Computed values

PET-OMAD-S (machine-learned potential) predicts that Zr2WAlN4 (Cm) (remark: without LO-TO splitting) has a highest zone-center phonon of 664 cm⁻¹.

GGA-PBEsol gives Sr3HfTi2O9 (Cmmm) (-1% biaxial strain in the (001) plane) an energy relative to the unstrained cell of 3.433 meV/atom and a mean in-plane stress, positive in tension of -4.211 GPa.

GGA-PBEsol predicts that monoclinic Sn₃GeSi₂N₈ (Pm, #6) (biaxially strained by +1.5% in the (001) plane) has a volume of 13.8 Å³ per atom.

HSE06@PBE gives hexagonal LiSrP (lithium strontium phosphide) (P6̄2m, #189) a theoretical band gap of 2.16 eV.

GGA-PBEsol gives monoclinic CoPdSi₂ (cobalt palladium silicide) (P2₁, #4) (biaxially strained by +2% in the (001) plane) a volume of 12.4 Å³ per atom.

CHGNet 0.3.0 (machine-learned potential) gives tetragonal ordered Ga₀.₅Al₀.₅Sb (P4̄m2, #115) a volume of 29.8 Å³ per atom.

Stillinger-Weber (force field) gives trigonal Zn₆SeS₂Te₃ (P31m, #157) a lowest optical phonon at the zone centre (negative if imaginary) of 80.90 cm⁻¹.

GGA-PBEsol predicts that rhombohedral ordered In₀.₅Al₀.₅N (R3̄m, #166) has a lowest optical phonon at the zone centre (negative if imaginary) of 184.7 cm⁻¹.

rev-vdW-DF2 gives orthorhombic Bi₂FeAlO₆ (bismuth iron aluminum oxide) (Pmm2, #25) (biaxially strained by -1% in the (001) plane) (remark: not the ground state) a magnetic moment of 0.50 μB per atom.

DFT-LDA gives tetragonal BiOBr (P4/nmm, #129) a hole mass (harmonic mean over directions) of 1.022 m_e.

GGA-PBE predicts that Fe2PdAs (I-4) has a largest spin moment on one atom of 2.620 μB.

DFT-LDA predicts that MgHgCl2Br2 (Cm) has a volume of 24.4 Å³ per atom.